DFT results

r²SCAN predicts that F$_6$InLi$_2$Na (space group R3) has a lattice constant a of 5.289 Å and a lattice constant c of 14.34 Å.
PBEsol predicts that the Ga$_{\mathrm{Sn}}$ defect (next to 3 Si and 1 Sn) in ordered Sn$_{0.1875}$Ge$_{0.0625}$Si$_{0.75}$ (space group Cm) (1 out of 9) has a substitution energy of -0.5 eV.
r²SCAN predicts that the Ge$_{\mathrm{Sn}}$ defect in Cu$_2$HgS$_4$Sn (space group I$\bar{4}$2m) (1 out of 4) has a lattice constant a of 5.569 Å, a lattice constant c of 10.82 Å, a mean distance from the doped site to its 4 nearest neighbours of 2.270 Å and a change in volume per atom of -1.728 %.
r²SCAN predicts that Co$_4$Cu(10$\bar{1}$1) surface (space group R$\bar{3}$m) (film thickness 8.5 Å) has a surface energy of 2.5 J/m².
PBEsol gives As$_2$CuPtSr (space group P4/nmm) (remark: without LO-TO splitting) a highest zone-center phonon of 217 cm⁻¹.
PBEsol gives CrRh$_2$Te$_4$(110) surface (space group C2/m) (film thickness 7.5 Å) a surface energy of 0.8 J/m².
HISS predicts that Pd$_8$SbSe$_2$(110) surface (space group C2/m) (film thickness 7.7 Å) (remark: doubtful: it includes the strain energy of another functional's geometry) has a surface energy of 0.8 J/m².
PET-OMAD-S (machine-learned potential) gives ordered Ta$_{0.5}$Nb$_{0.5}$W (space group Fm$\bar{3}$m) (remark: without LO-TO splitting) a highest zone-center phonon of 227 cm⁻¹.